Computed values

| compound | symmetry | method | result |
|---|---|---|---|
| hexagonal RaTiGe₃O₉ | #188 | DFT (r2SCAN) | volume 15 Å³ per atom |
| tetragonal Cu₂MnAlSe₄ | #82 | DFT (r2SCAN) | field gradient's asymmetry (Se) 0.29 |